Calculated properties

[phonons at Γ and the response to a field (r2SCAN)] Zr10Co9CuSn2Bi8 [P-4], temperature: 900, bands: hse06, carriers: electrons, doping: 19: low-frequency dielectric constant used as input to AMSET = 28.6, effective polar optical phonon energy ħω_po = 32 meV